First-principles data

Task: estimate the r²SCAN result for cubic HfO2 (remark: doubtful: it includes the strain energy of another functional's geometry).
Answer: ΔE (vs. Pca21 phase) 55.30 meV/atom

Task: estimate the GGA-PBEsol result for ZrO2 [No. 137].
Answer: ΔE (vs. Pca21 phase) 8.87 meV/atom